Simulation summary

Ba2AlAmO5 (#4) by r²SCAN -> mean atomic volume 16.5 Å3/atom
Cs2InVI6 (#12) by r2SCAN+U+rVV10 -> ΔH_f -1.05 eV per atom
SrMnAgP (#129) by r²SCAN -> elastic stiffness C11 104 GPa, elastic stiffness C12 33.4 GPa, elastic stiffness C13 26.9 GPa, elastic stiffness C33 75.0 GPa, elastic stiffness C44 13.6 GPa, elastic stiffness C66 39.9 GPa
Y3Sc2 (#166) by r²SCAN -> resistivity × MFP, worst axis 64.1 ×10⁻¹⁶ Ω m²
Rb4Ac3InO8 (#166) by r²SCAN -> mean atomic volume 19.9 Å3/atom
Mg2Pd3Au3 (Pmmm) by r²SCAN -> mean Mg Bader volume 5.5 Å3, mean Pd Bader volume 18.4 Å3, mean Au Bader volume 20.8 Å3
TlPaTeO6 (P-31c) by r²SCAN -> calculated minimum vertical band gap in the presence of SOC 2.57 eV
U(BH4)3 (Fm-3c) by r2SCAN shifted to the HSE06 gap -> static refractive index n(0) 1.71, optical permittivity ε_opt 2.91, RI at 589 nm 1.85, absorption threshold for vertical transitions at α = 1 μm⁻¹ 2.41 eV, calculated absorption onset energy minus bandgap 0.01 eV, absorption threshold for vertical transitions at α = 10 μm⁻¹ 2.55 eV